First-principles data

With rev-vdW-DF2, we obtain for I adsorbed on the Si-terminated (112) surface of tetragonal WSi2 with 6.4 preadsorbed Br atoms per nm² (surface cell area 1.24 nm²) (remark: the surface itself rearranges; the layer rearranges into a higher form than its reference, and a lower one may exist; the layer has a lower arrangement that the search missed) a shortest bond from adsorbate I to surface Si of 2.46 Å.